First-principles data

When Ag3TaS4 (Pmn21) is calculated with r2SCAN+rVV10, the crystal density is 5.74 g/cm³, the energy above the convex hull of competing phases is 14 meV/atom and the E_coh per atom is 4.30 eV per atom.
We ran r2SCAN+U on Rb2MnF5 (P4/mmm, tetragonal) and found that its crystal density is 3.52 g/cm³.
We ran r2SCAN on BaHgO2 (P63/mmc, hexagonal) and found that its crystal density is 6.54 g/cm³, its energy above the convex hull of competing phases is 21 meV/atom and its E_coh per atom is 3.80 eV per atom.
We ran PBE on Hf2ZnGa (I4/mmm) and found that its crystal density is 11.20 g/cm³, its energy above the convex hull of competing phases is 69 meV/atom, its E_coh per atom is 4.43 eV per atom and its electronic density of states at the Fermi level N(E_F) is 0.73 per eV per atom.
When ScHfN2 (R-3m) is calculated with r2SCAN, the crystal density is 9.10 g/cm³, the energy above the convex hull of competing phases is -3 meV/atom, the E_coh per atom is 7.10 eV per atom and the electronic density of states at the Fermi level N(E_F) is 0.22 per eV per atom.
When Na2PS3 (C2/m) is calculated with r2SCAN, the crystal density is 2.11 g/cm³, the energy above the convex hull of competing phases is -51 meV/atom and the E_coh per atom is 3.41 eV per atom.
When B2 SrO is calculated with r2SCAN+rVV10, the crystal density is 5.84 g/cm³, the energy above the convex hull of competing phases is 358 meV/atom and the E_coh per atom is 5.08 eV per atom. Experiment gives SrO (Fm-3m) a cohesive energy of 1002 kJ/mol (heats of formation). Experiment gives SrO (rock-salt, Fm-3m) a density of 5.1 g/cm³.
We ran PBE on La3Pd3Bi4 (I-43d, cubic) and found that its crystal density is 9.66 g/cm³, its energy above the convex hull of competing phases is 23 meV/atom, its E_coh per atom is 4.26 eV per atom and its electronic density of states at the Fermi level N(E_F) is 0.77 per eV per atom.